First-principles data

PBEsol predicts that LiBrI6 (R-3m) has a ρ of 4.018 g/cm^3, an average distance from each atom to its closest neighbor of 2.845 Å, a cell length a of 12.43 Å, a c lattice constant of 7.866 Å and a mean distance between the lithium site and the 6 closest atoms of 3.190 Å. LDA predicts that C4H8N2OS (P21/c) (at 2 GPa) has a calculated smallest valence-to-conduction band gap at the same k-point of 2.697 eV. PET-OMat-S+D3(BJ) (machine-learned potential) gives WSSe (P-6m2) (+1% biaxial strain in the (0001) plane) an energy relative to the unstrained structure of 2.840 meV atom⁻¹ and an average of the two in-plane principal stresses (tension taken as positive) of 2.398 GPa. r²SCAN+rVV10 predicts that Ge3SbO4F3 (R3) has an average electron effective mass of 2.72 m_0. HSE06 gives Hg2Cu4SiGeS4Se4 (P1) (at 4 GPa) a calculated energy gap of 1.22 eV. HSE06 gives GaSc5N6 (C2/m) (+3% biaxial strain in the (001) plane, other dimensions held) a calculated energy gap of 1.43 eV. PBEsol gives delafossite CuLaO2 (-0.8% biaxial strain in the (10-10) plane) (remark: doubtful) a hole eff. mass (directional harmonic avg.) of 1.903 m_0. LDA (VWN) predicts that SnIn2Rh2 (P-3m1) has a density of states within about 0.2 eV of the Fermi energy of 0.457 states/eV per atom. PBEsol gives InScSe2 (P-3m1) (on the lattice of ScInTe2) a second-order elastic constant C44 of 6.27 GPa, a Poisson's ratio from the Hill-averaged bulk and shear moduli of 0.237, a polycrystalline longitudinal sound velocity of 2.838 km/s, a transverse elastic wave velocity in the polycrystal of 1.665 km/s and a θD^el of 177.6 K. r2SCAN predicts that CuPd2Sc3 (P-3m1) (on the lattice of Sc3Au2Cu) has a bulk modulus B0 of 86 GPa. PBEsol gives GaZn2La4 (R-3m) a volume per atom of 27.4 Å³/atom. PBEsol predicts that Al2Ru (I4/mmm) (+2% uniaxial strain along [110], other dimensions held) has a reflectivity at 589 nm of 45.19 %, a n(589 nm) of 4.923, an imaginary part of the refractive index at 589 nm of 0.919, a n(193 nm) of 2.061 and an imaginary part of the refractive index at 193 nm of 2.984. optPBE-vdW predicts that SnMnAgTlI6 (R3) has a net magnetization of 0.50 μB per atom. PBEsol+U predicts that beta-manganese(II) pyrovanadate (C2/m) has a frequency of the lowest Γ-point optical mode (negative values denote imaginary frequencies) of 76.84 cm^-1. HSE06+D3 gives Ga6TeSe2S3 (P3m1) (+1% uniaxial strain along [1-100]) an average transverse strain of -0.295 %. PBEsol gives In2Fe6N (Fm-3m) a net magnetization of 1.11 μB per atom.